formula	method	activation barrier from the adsorbed reactant [eV]
the reaction CH3N(C)CH3* → CH3N(C)CH2* + H* on Co(0001)	RPBE//rev-vdW-DF2	1.62